Within DD-r2SCAN, a Ru-on-Ti substitution in rutile (titanium dioxide) (total spin moment of 2 μB in the 0 charge state and 1 μB in the -1 charge state) (remark: depends on the cell's size; such values missed their lab check) is found to have a vertical emission energy for radiative capture of an electron by the defect in charge state 0 of 0.55 eV and a Franck-Condon photoionization energy for electron release from charge -1 of 1.93 eV.
Within HISS, Si on Hf's site next to Si on Hf's site in monoclinic HfO2 (P21/c) (net spin 0 μB at charge 0 and 1 μB at charge -1) (remark: one charge is never the lowest (negative U); the host also self-traps holes; such values missed their lab check) is found to have a vertical emission energy for radiative hole capture at charge state -1 of 2.82 eV.
Within DD-r2SCAN, a N–vacancy defect pair (N_{C}–Vac_{Si}) in 4H-silicon carbide (C_h–Si_k site pair, total magnetization 1 μ_B (q = 0) and 2 μ_B (q = -1)) (remark: may be a broken-symmetry spin state; such values missed their lab check) is found to have a vertical emission energy for radiative capture of an electron by the defect in charge state 0 of 1.57 eV, a Franck-Condon photoionization energy for electron release from charge -1 of 2.14 eV, a vertical emission energy for radiative hole capture at charge state -1 of 1.36 eV and a vertical optical transition energy for hole ionization at q = 0 of 1.94 eV.
A Cu-on-Zr substitution in m-zirconia (total spin moment of 3 μB in the +2 charge state and 2 μB in the +1 charge state) was studied in HISS (remark: the same atoms are lower as another defect; the spin is unsure; such values missed their lab check), where its vertical emission energy for radiative capture of an electron by the defect in charge state +2 equals 3.88 eV.